Simulation summary

slab model of the tetragonal ZrO2 (101) surface (P42/nmc, free-standing, 8 cation layers), orientation given for a 3.6 × 3.6 × 5.2 Å bulk cell, uncapped film at its equilibrium in-plane lattice constants, areas referred to the as-cut film; one-shot HSE06 on r2SCAN+rVV10 orbitals and geometries (remark: not checked against measurements; the k-mesh can miss a band edge); ionization energy averaged over both surfaces: 8.07 eV; electron affinity averaged over both surfaces: 2.58 eV; computed E_gap (counting any surface states): 5.49 eV
slab model of the tetragonal HfO2 (112) surface (P42/nmc, free-standing, 8 cation layers), Miller indices refer to a 3.6 × 3.6 × 5.2 Å cell, 1 O per 36 Å² cell on each surface replaced by 2 Cl each; one-shot HSE06 on r2SCAN+rVV10 orbitals and geometries (remark: this method missed its lab check; it may have no barrier to the lower form; only metastable; the k-mesh can miss a band edge); bulk-referenced ionization potential (average of the two surfaces): 10.27 eV
isolated slab of 4 cation layers cleaved from bulk rutile TiO2 (P42/mnm) along the (110) plane, before adsorption; one-shot HSE06 on r2SCAN+rVV10 orbitals and geometries (remark: not checked against measurements; the k-mesh can miss a band edge); ionization energy averaged over both surfaces: 8.40 eV
a free-standing (001) film of 6 cation layers cut from monoclinic (P21/c) Hf0.5Zr0.5O2, Hf and Zr in alternate planes, at -1.5% biaxial strain, bare; r2SCAN+rVV10 (remark: not checked against measurements; the k-mesh can miss a band edge); IP (surface with the higher vacuum level): 7.48 eV; surface ionization potential on the side where the vacuum level lies lower: 7.36 eV; electron affinity (EA) at the higher-vacuum-level face: 3.56 eV; lower-vacuum-level-side electron affinity: 3.45 eV; computed E_gap (counting any surface states): 3.91 eV
a free-standing (11-20) film of 10 cation layers cut from wurtzite (P63mc) AlN, at +2% biaxial strain, bare; r2SCAN+rVV10 (remark: not checked against measurements; the k-mesh can miss a band edge); ionization energy averaged over both surfaces: 5.99 eV; electron affinity averaged over both surfaces: 2.45 eV; computed E_gap (counting any surface states): 3.54 eV
a free-standing (100) film of 8 cation layers cut from body-centred tetragonal (P42/mnm) GaN, indexed on a 5.5 × 5.5 × 3.2 Å cell, bare; r2SCAN+rVV10 (remark: not checked against measurements; the k-mesh can miss a band edge); ionization energy averaged over both surfaces: 5.85 eV; electron affinity averaged over both surfaces: 3.62 eV; computed E_gap (counting any surface states): 2.23 eV
free-standing HfO2 slab (parent phase: monoclinic P21/c, orientation: (-111), cation layers: 6), bare, doped with 1 La for Hf and 1 interstitial H per 44 Å² cell, dopants in the middle layers; one-shot HSE06 on r2SCAN+rVV10 orbitals and geometries (remark: not checked against measurements; the k-mesh can miss a band edge); IP (surface with the higher vacuum level): 7.57 eV; surface ionization potential on the side where the vacuum level lies lower: 6.94 eV; electron affinity (EA) at the higher-vacuum-level face: 2.75 eV; lower-vacuum-level-side electron affinity: 2.12 eV; computed E_gap (counting any surface states): 4.82 eV
free-standing (0001) film of 5 cation layers cut from layered hexagonal (P63/mmc) ZnO, orientation given in the axes of a 3.4 × 3.4 × 4.4 Å cell, both faces clean; one-shot HSE06 on r2SCAN+rVV10 orbitals and geometries (remark: not checked against measurements; the k-mesh can miss a band edge); ionization energy averaged over both surfaces: 6.83 eV; electron affinity averaged over both surfaces: 3.81 eV; computed E_gap (counting any surface states): 3.02 eV
free-standing fluorite (Fm-3m) CeO2(111) slab with 3 cation layers, before adsorption; r2SCAN+rVV10 (remark: not checked against measurements; the k-mesh can miss a band edge); ionization energy averaged over both surfaces: 6.59 eV; electron affinity averaged over both surfaces: 4.46 eV; computed E_gap (counting any surface states): 2.13 eV